Calculated properties

r²SCAN+U run on cubic Rb₂KCrF₆ finished: magnetization M = 0.30 μB per atom
r²SCAN+rVV10 run on NiMnSe₄ (space group P2/m, #10) finished: magnetization M = 0.53 μB per atom
r²SCAN+U run on NaAgMn₂Cl₆ (space group R3, #146) finished: magnetization M = 0.00 μB per atom
r2SCAN meta-GGA run on BaYPuO₆ (space group P3̄1c, #163) finished: magnetization M = 0.11 μB per atom
r2SCAN meta-GGA run on MnCuSb₂ (space group Amm2, #38) finished: magnetization M = 0.93 μB per atom
r2SCAN meta-GGA run on Pu₄PS₃ (space group I4/mmm, #139) finished: magnetization M = 0.00 μB per atom
r²SCAN+rVV10 run on AgAl₄Te₇ (space group Pmn2₁, #31) finished: magnetization M = 0.08 μB per atom
r2SCAN meta-GGA run on CoPt2 (space group P-3m1) finished: magnetization M = 0.00 μB per atom